| crystal | system | theory | shortest Ta-Ta distance within the cluster [Å] | shortest distance to a surface N atom [Å] | net Bader charge on the cluster [e] | net Hirshfeld spin moment on the cluster [μB] | adhesion energy against the free cluster frozen in this shape (positive if bound) [eV] |
|---|---|---|---|---|---|---|---|
| a 6-atom Ta cluster on β-Si3N4(10-10) with 4.5 NH2 and 4.5 NH per nm² | lowest heaped or upright form | r²SCAN+rVV10 | 2.46 | 2.30 | 0.32 | 0.3 | 4.57 |